[transition-state theory with Eckart tunneling on ωB97M-V//ωB97X-D3(BJ) (ωB97X-V for some structures)] the gas-phase ligand exchange Ru(acac)2(CO)2 + Al(CH3)2Cl → Ru(acac)Cl(CO)2 + Al(acac)(CH3)2, acac: acetylacetonate (remark: not checked against measurements; overstated, as the saddle lies below the reactants): log10 of the rate constant in cm³ molecule⁻¹ s⁻¹ (100 °C, high-pressure limit) = -10.6, log10 of the rate constant in cm³ molecule⁻¹ s⁻¹ (200 °C, high-pressure limit) = -11.7, log10 of the rate constant in cm³ molecule⁻¹ s⁻¹ (300 °C, high-pressure limit) = -12.4, log10 of the rate constant in cm³ molecule⁻¹ s⁻¹ (400 °C, high-pressure limit) = -12.9
[r²SCAN+rVV10] Q³ α-cristobalite SiO2(101) surface (4.9 SiOH nm⁻²), band of the bend of OH bonded to Si (mixed with the motion of the slab's own bonds; Si-O stretch of OH bonded to Si; the lower in wavenumber of 2 such; 2 modes per cell) at the reacting site before the step O-HfCl3* + O → O-HfOCl2* + Cl (earlier: HfCl4 binds at O-H and loses Cl as HCl), 1.6 nm² cell (remark: such values missed their lab check in r2SCAN+rVV10; less sure, as it couples to atoms that were held): harmonic wavenumber of the band's lowest mode = 858 cm-1, harmonic wavenumber of the band's highest mode = 870 cm-1, harmonic wavenumber (as seen by a field normal to the surface) = 869 cm-1, harmonic wavenumber (as seen by a field parallel to the surface) = 859 cm-1
[HSE06-D3(BJ)//r²SCAN+rVV10 with a CCSD(T) cluster correction] H-covered Ge(110), reaction CH3(g) + H* → CH4(g) (abstraction by a radical) at a surface Ge atom, 1.36 nm² cell (remark: r2SCAN+rVV10 missed its lab check on barriers; no saddle was found): overall barrier (largest rise from any state to a later one, desorption included) = 0.11 eV
[r²SCAN+rVV10] β-Si3N4(0001) surface terminated with 6.0 NH2 and 6.0 NH per nm², gain peak (mostly the twist of NH2 bonded to two Si) in the infrared difference spectrum (after less before, reacting groups only, field normal to the surface, 20 cm-1 line width) of the step N-MoF5* + NH3 → N-MoF4(NH2)* + HF (earlier: MoF6 binds at N-H and loses F as HF; one surface proton had also moved), 1.5 nm² cell (remark: not checked against measurements; the product may have lower forms): infrared intensity gained (per cell, as that of one line of the same height) = 30 km/mol
[HSE06 on r²SCAN geometries] amorphous ternary oxide containing indium and zinc in a mole ratio of 5 to 1, O atom (neighbours Zn at 1.90 Å (which has 4 O), In at 2.05 Å (5 O), In at 2.21 Å (4 O), In at 2.38 Å (6 O); 2.36 Å from the defect) at an O vacancy (charge 0; the missing O was bonded to 3 In; nearest metals In at 1.8 Å, In at 1.9 Å, In at 2.4 Å, Zn at 3.0 Å and In at 3.8 Å) (remark: such values missed their lab check; a learned potential made the glass): quadrupole coupling C_Q of ¹⁷O = 1.50 MHz, field-gradient asymmetry η = 0.79
[optB86b-vdW on r²SCAN geometries] NbSi2 (P6222), interstitial Os (remark: not checked against measurements): solution energy (against bulk Os) = 3.04 eV
[DFT (r2SCAN)] 3C-SiC (F-43m), interstitial N, net spin 0 μB at charge +1 and 1 μB at charge 0 (remark: the spin is unsure; a lower electronic state was found; such values missed their lab check): emission width at 0 K (electron capture at charge +1) = 0.44 eV
[RPBE//r²SCAN+rVV10] surface obtained by adsorbing 9.3 HCl per nm² on the bare (111) face of bixbyite-structured Y2O3, reaction HCl(g) → HCl(surface, split or whole), 1.94 nm² cell (remark: not checked against measurements; a rebuilt layer, which a real surface needn't reach): mean reaction energy (from 6.2 per nm² up to this coverage) = -0.27 eV